Calculated properties

rhombohedral ordered CaZr0.5Ti0.5O3 [R3m]
functional: DFT (PBE)
remark: doubtful: it includes the strain energy of another functional's geometry
formation energy: -3.11 eV atom⁻¹

rhombohedral potassium metathioborate [R3m]
functional: PET-OMat-S (machine-learned potential)
formation energy: -0.23 eV atom⁻¹

B1 zirconium nitride
functional: DFT (PBE)
formation energy: -1.78 eV atom⁻¹
experiment: formation enthalpy -365.5 kJ/mol (298 K)

monoclinic Hf2ZrCN2 [C2/m], ordered C2/m structure
functional: PET-OMat-S (machine-learned potential)
formation energy: -1.58 eV atom⁻¹